Computed values

BiSbSeTe₂, atomically thin sheet | HSEsol | valence band maximum below the vacuum level: 5.6 eV